Computed values

At the r²SCAN level, PbCd$_4$Se$_5$ in R3m (using the PbCd$_4$S$_5$ cell parameters) (remark: doubtful) shows an average electron effective mass of 0.21 m₀.
At the r²SCAN level, LuGe$_3$O$_6$H$_3$ in R3m shows an average electron effective mass of 0.87 m₀.
At the PBEsol+D3 level, β-O in R-3m (remark: doubtful) shows an average electron effective mass of 3.00 m₀.
According to r²SCAN, corundum-type Mg4Ta2O9 in P-3c1 (-1.5% biaxial strain in the (0001) plane) has an average electron effective mass of 1.59 m₀.